At the B1WC level, LiVCoAl (space group F-43m) (+1.2% equibiaxial strain in (001)) shows a calculated minimum direct energy gap of 1.497 eV, a strain energy E_s of 2.842 meV per atom and a half-trace of the in-plane stress tensor (compression negative) of 3.554 GPa.
At the DFT-LDA level, CsZn2 (space group Imma) shows a calculated bandgap energy of 0.00 eV.
At the evGW0@PBEsol level, AlSiP (space group P3m1) (uniaxially strained by -4.5% along [0001]) shows a calculated bandgap energy of 1.23 eV.
At the r2SCAN+SOC level, MgAg2Al2 (space group C2/m) (+3.6% biaxial strain in the (001) plane, other dimensions held) shows an electronic DOS in a window of about ±0.2 eV centered on the Fermi energy of 0.233 states/eV per atom and a half-trace of the in-plane stress tensor (compression negative) of 6.553 GPa.
According to r2SCAN meta-GGA, WSi (space group Amm2) has a volume per atom of 14.8 Å3/atom.
At the PBEsol+D3(BJ) level, BeHg3Te4 (space group P-4m2) (remark: without LO-TO splitting) shows a highest phonon wavenumber at q = 0 (without LO–TO splitting) of 427 cm^-1.
At the DFT (PBEsol) level, TiWCN (space group I4_1md) shows a calculated bandgap energy of 0.00 eV.
According to r2SCAN meta-GGA, LiNbO3-type ZnSnO3 (space group R3c) (+2% equibiaxial strain in (11-20)) has a strain energy E_s of 8.312 meV per atom and a half-trace of the in-plane stress tensor (compression negative) of 5.772 GPa.
According to DFT (PBEsol), BaRh2Cu (space group R-3m) has a volume per atom of 22.1 Å3/atom.
According to HSE06 hybrid DFT, MgSn4Se5 (space group C2/m) has a calculated bandgap energy of 0.31 eV.
According to DFT-LDA, YCoAl2 (space group Cmcm) (using the YCoIn2 cell parameters) has an electronic DOS in a window of about ±0.2 eV centered on the Fermi energy of 0.703 states/eV per atom.
In the lab, Nb3Pt (Pm-3n) shows a band gap of 0 eV (A15, a metal, no gap). According to TPSS, A15 Nb3Pt (space group Pm-3n) has a calculated bandgap energy of 0.00 eV.
According to MACE-MPA-0 (machine-learned potential), Zr3PtCu2Al3 (space group P-62m) has a single-crystal elastic constant C44 of 74.62 GPa, an isotropic Poisson ratio (VRH) of 0.295, a polycrystalline longitudinal sound velocity of 5.093 km s⁻¹, a transverse elastic wave velocity in the polycrystal of 2.747 km s⁻¹ and a Debye temperature from elastic constants of 353.2 K.
At the HSE06 hybrid DFT level, MgYGaSn (space group Pmmm) shows a calculated bandgap energy of 0.00 eV.
According to SCAN+rVV10, TaPd2 (space group Immm) has an electronic DOS in a window of about ±0.2 eV centered on the Fermi energy of 0.551 states/eV per atom and an avg. Fermi velocity v_F of 5.554 10⁵ m/s.
According to rVV10, ZnCdAl2Cl8 (space group P1) has a G_Hill of 6.95 GPa, a Young's modulus (Voigt–Reuss–Hill average) of 17.44 GPa, a maximum zone-centre vibrational frequency of the computational cell of 514.4 cm^-1, a CdAlCl4–ZnAlCl4 mixing energy (P-1 endmembers as reference) of -1.546 meV per atom and an isotropic Poisson ratio (VRH) of 0.255.